Simulation summary

Compound & Symmetry & System & Theory & Remark & Activation energy of diffusion with equilibrium vacancies, Ti-rich [eV] & Activation energy of diffusion with equilibrium vacancies, Si-rich [eV] \\
\hline
titanium disilicide & No. 70 & Ir diffusion via vacancies, Ir substituting for Si with an Si vacancy as the initial state, lowest-energy complex placing Ir on an Ti site, a < b < c setting, rich conditions bounded by elemental references or zero vacancy formation energy, no competing phases considered & RPBE on r2SCAN geometries & the same calculation in r2SCAN missed its lab check; diffusion in real samples may be far faster & 1.68 & 2.45 \\